{"formula": "monoclinic ZrO2", "sg": "P2_1/c, No. 14", "case": "boron substituting for oxygen, on the 4e site with 3 Zr + 1 O neighbours at a mean 2.21 Å", "xc": "HSE06", "remark": "an unsure finite-size correction; the host's gap may be too narrow", "E(+5/+3) - E_VBM [eV]": 3.43, "E_CBM - E(+5/+3) [eV]": 1.84}
{"formula": "wurtzite GaN", "sg": "P63mc", "case": "W on Ga's site, net spin 0 μB at charge +3 and 1 μB at charge +2", "xc": "r2SCAN", "remark": "this method missed its lab check", "E(+3/+2) - E_VBM [eV]": 1.02, "E_CBM - E(+3/+2) [eV]": 1.34}
{"formula": "rhombohedral ZnInGaO4 (zinc indium gallium oxide)", "sg": "R3m, No. 160", "case": "lithium substituting for gallium", "xc": "HSE06", "remark": "a charge may not be stable; the host's gap may be too narrow", "E(+1/0) - E_VBM [eV]": 0.63, "E_CBM - E(+1/0) [eV]": 2.43, "E(0/-1) - E_VBM [eV]": 0.76, "E_CBM - E(0/-1) [eV]": 2.29}
{"formula": "alpha-Al2O3", "sg": "R-3c", "case": "S on O's site, net spin 1 μB at charge +3 and 0 μB at charge +2, in a metastable form at charge +3", "xc": "r2SCAN", "remark": "one charge is never the lowest (negative U); one charge would lose its carrier to a band; this method missed its lab check", "E(+3/+2) - E_VBM [eV]": -0.20, "E_CBM - E(+3/+2) [eV]": 7.35}
{"formula": "Ge on S's site in free-standing monolayer 1T-SnS2", "xc": "HSE06", "remark": "the same atoms are lower as another defect; such values missed their lab check", "E(0/-1) - E_VBM [eV]": 2.11, "E_CBM - E(0/-1) [eV]": 0.41, "defect level ε(0/-1) with respect to the vacuum level [eV]": -5.33, "E(+2/0) - E_VBM [eV]": 1.09, "E_CBM - E(+2/0) [eV]": 1.43, "defect level ε(+2/0) with respect to the vacuum level [eV]": -6.35}
{"formula": "low quartz (SiO2)", "case": "copper substituting for silicon, net spin 3 μB at charge 0 and 2 μB at charge -1", "xc": "DD-r2SCAN", "E(0/-1) - E_VBM [eV]": 3.39, "E_CBM - E(0/-1) [eV]": 7.19}
{"formula": "β-SiC", "case": "strontium substituting for silicon", "xc": "r2SCAN with HSE06 band edges", "E(+2/+1) - E_VBM [eV]": 0.65, "E_CBM - E(+2/+1) [eV]": 1.57, "E(+1/0) - E_VBM [eV]": 1.15, "E_CBM - E(+1/0) [eV]": 1.07, "E(0/-1) - E_VBM [eV]": 1.69, "E_CBM - E(0/-1) [eV]": 0.53}
{"formula": "β-Si3N4", "case": "boron substituting for nitrogen, on the 2c site with 3 Si neighbours at a mean 1.73 Å", "xc": "r2SCAN with HSE06 band edges", "remark": "the host's gap may be too narrow", "E(-1/-2) - E_VBM [eV]": 4.93, "E_CBM - E(-1/-2) [eV]": 0.83}
{"formula": "sinoite (Si2ON2)", "case": "vanadium substituting for silicon", "xc": "DD-RSH-CAM", "remark": "less sure for a partly filled d or f shell; the host's gap may be too wide; this method missed its lab check", "E(+1/0) - E_VBM [eV]": 1.83, "E_CBM - E(+1/0) [eV]": 6.27, "E(0/-1) - E_VBM [eV]": 3.63, "E_CBM - E(0/-1) [eV]": 4.48}
{"formula": "monoclinic YAl3N4 (yttrium aluminum nitride)", "sg": "Cm, No. 8", "case": "sodium substituting for aluminum, an ordered alloy, on the 2a site with 4 N neighbours at a mean 1.95 Å", "xc": "r2SCAN with HSE06 band edges", "remark": "the host's gap may be too narrow", "E(0/-1) - E_VBM [eV]": 1.25, "E_CBM - E(0/-1) [eV]": 2.46, "E(-1/-2) - E_VBM [eV]": 1.51, "E_CBM - E(-1/-2) [eV]": 2.20}
{"formula": "h-BN", "sg": "P63/mmc", "case": "vanadium (V, which isn't a vacancy) on B's site", "xc": "G0W0@r2SCAN + r2SCAN+rVV10 relaxation energies", "remark": "less sure for a partly filled d or f shell; an unsure finite-size correction; the host's gap may be too narrow; not converged with the cell's size; not checked against measurements", "E(+2/+1) - E_VBM [eV]": 0.73}
{"formula": "zinc-blende InP", "sg": "F-43m", "case": "interstitial Si", "xc": "DD-RSH-CAM", "remark": "a lower state may be missing; the guest may have taken a host atom's site; this method missed its lab check", "E(+2/0) - E_VBM [eV]": 1.37, "E_CBM - E(+2/0) [eV]": 0.08}
{"formula": "molybdenum atom replacing hafnium in a free-standing 1T-HfSe2 monolayer", "xc": "rev-vdW-DF2", "remark": "depends on the cell's size; such values missed their lab check", "E(+2/0) - E_VBM [eV]": -0.36, "E_CBM - E(+2/0) [eV]": 0.92, "defect level ε(+2/0) with respect to the vacuum level [eV]": -6.05}
{"formula": "wurtzite AlN", "sg": "P63mc", "case": "Re on Al's site", "xc": "DD-RSH-CAM", "remark": "spin-orbit coupling matters here, and is left out; less sure for a partly filled d or f shell", "E(+1/0) - E_VBM [eV]": 3.81, "E_CBM - E(+1/0) [eV]": 2.59, "E(0/-1) - E_VBM [eV]": 4.64, "E_CBM - E(0/-1) [eV]": 1.76, "E(-1/-2) - E_VBM [eV]": 5.94, "E_CBM - E(-1/-2) [eV]": 0.45}
{"formula": "single CH-for-Te substitution in freestanding 1L GaTe", "xc": "HSE06", "remark": "such values missed their lab check", "E(0/-1) - E_VBM [eV]": 0.49, "E_CBM - E(0/-1) [eV]": 1.69, "defect level ε(0/-1) with respect to the vacuum level [eV]": -5.24}
{"formula": "sulfur atom replacing molybdenum in a free-standing 2H-MoS2 monolayer", "xc": "r2SCAN+rVV10 + spin-orbit coupling", "remark": "such values missed their lab check", "E(+1/0) - E_VBM [eV]": 0.00, "E_CBM - E(+1/0) [eV]": 1.73, "defect level ε(+1/0) with respect to the vacuum level [eV]": -6.12, "E(0/-1) - E_VBM [eV]": 1.34, "E_CBM - E(0/-1) [eV]": 0.39, "defect level ε(0/-1) with respect to the vacuum level [eV]": -4.78}
{"formula": "triclinic ordered Hf0.5Zr0.5O2", "sg": "P-1, No. 2", "case": "tantalum substituting for zirconium, an ordered alloy", "xc": "r2SCAN with HSE06 band edges", "remark": "spin-orbit coupling matters here, and is left out; less sure for a partly filled d or f shell; the host's gap may be too narrow; this method missed its lab check", "E(+1/0) - E_VBM [eV]": 4.52, "E_CBM - E(+1/0) [eV]": 0.85, "E(0/-1) - E_VBM [eV]": 4.96, "E_CBM - E(0/-1) [eV]": 0.42}
{"formula": "tetragonal ordered Ge0.25Si0.75", "sg": "P-4m2, No. 115", "case": "bromine substituting for germanium, an ordered alloy", "xc": "r2SCAN with HSE06 band edges", "remark": "this method missed its lab check", "E(+1/0) - E_VBM [eV]": 0.72, "E_CBM - E(+1/0) [eV]": 0.21}
{"formula": "Cl on Se's site in free-standing monolayer GaSe", "xc": "HSE06", "remark": "such values missed their lab check", "E(+1/0) - E_VBM [eV]": 1.88, "E_CBM - E(+1/0) [eV]": 0.97, "defect level ε(+1/0) with respect to the vacuum level [eV]": -4.43, "E(0/-1) - E_VBM [eV]": 2.14, "E_CBM - E(0/-1) [eV]": 0.70, "defect level ε(0/-1) with respect to the vacuum level [eV]": -4.17}
{"formula": "wurtzite ZnO", "sg": "P6_3mc, No. 186", "case": "titanium substituting for zinc", "xc": "r2SCAN with HSE06 band edges + a hydrogenic model with r2SCAN's band mass", "remark": "less sure for a partly filled d or f shell; the host's gap may be too narrow; this method missed its lab check", "E(+2/+1) - E_VBM [eV]": 2.41, "E_CBM - E(+2/+1) [eV]": 0.13, "E(+1/0) - E_VBM [eV]": 2.51, "E_CBM - E(+1/0) [eV]": 0.03}
{"formula": "alpha-BeO", "case": "carbon substituting for beryllium", "xc": "r2SCAN with HSE06 band edges", "remark": "the host's gap may be too narrow", "E(+2/0) - E_VBM [eV]": 5.01, "E_CBM - E(+2/0) [eV]": 4.55, "E(0/-2) - E_VBM [eV]": 5.98, "E_CBM - E(0/-2) [eV]": 3.59}
{"formula": "Cl_ads on free-standing monolayer puckered SnSe", "xc": "r2SCAN+rVV10", "remark": "one charge is never the lowest in HSE06 (negative U); such values missed their lab check", "E(+1/0) - E_VBM [eV]": 0.20, "E_CBM - E(+1/0) [eV]": 1.19, "defect level ε(+1/0) with respect to the vacuum level [eV]": -4.45, "E(0/-1) - E_VBM [eV]": 0.36, "E_CBM - E(0/-1) [eV]": 1.03, "defect level ε(0/-1) with respect to the vacuum level [eV]": -4.30}
{"formula": "rhombohedral YOF", "case": "ruthenium in an interstitial position", "xc": "r2SCAN with HSE06 band edges", "remark": "a lower state may be missing; less sure for a partly filled d or f shell; the host's gap may be too narrow", "E(+2/+1) - E_VBM [eV]": 3.94, "E_CBM - E(+2/+1) [eV]": 2.70, "E(+1/0) - E_VBM [eV]": 4.59, "E_CBM - E(+1/0) [eV]": 2.05, "E(0/-2) - E_VBM [eV]": 5.52, "E_CBM - E(0/-2) [eV]": 1.12}
{"formula": "Cu2O", "sg": "Pn-3m", "case": "Ta on Cu's site", "xc": "HSE06", "remark": "spin-orbit coupling matters here, and is left out; less sure for a partly filled d or f shell; a charge may not be stable", "E(+3/+1) - E_VBM [eV]": 0.25, "E_CBM - E(+3/+1) [eV]": 1.78, "E(+1/0) - E_VBM [eV]": 1.20, "E_CBM - E(+1/0) [eV]": 0.83, "E(0/-1) - E_VBM [eV]": 1.43, "E_CBM - E(0/-1) [eV]": 0.61}